WHfSi (Pnma), Bi replacing Si, 1 in 8 / LDA / average DOS within approximately ±0.4 eV of the Fermi level 0.466 states/eV per atom
Cu₈Ag (I4/mmm) / r²SCAN / average DOS within approximately ±0.4 eV of the Fermi level 0.278 states/eV per atom
beta-ZrSi (Cmcm) / mBEEF / average DOS within approximately ±0.4 eV of the Fermi level 0.323 states/eV per atom
CuSr₂O₃ (Immm), Pb replacing Sr, 1 in 10 / GGA-PBEsol / average DOS within approximately ±0.4 eV of the Fermi level 0.128 states/eV per atom
AlCuPt₂ (P4/mmm), Rh replacing Cu, 1 in 8 / SG4 / average DOS within approximately ±0.4 eV of the Fermi level 0.353 states/eV per atom
Nb₂Ta₆CN₃ (P2/m), neutral N-site vacancy (site 1 of 3), 24-atom cell / HSE03 / average DOS within approximately ±0.4 eV of the Fermi level 0.434 states/eV per atom
Ta4WC2N3 (Cm), neutral N vacancy (site 2 of 3), 30-atom cell / r²SCAN / average DOS within approximately ±0.4 eV of the Fermi level 0.303 states/eV per atom
Zr3Pt4 (R-3), Co substituting for Pt (site 1 of 3), 1 in 16 / WC / average DOS within approximately ±0.4 eV of the Fermi level 0.681 states/eV per atom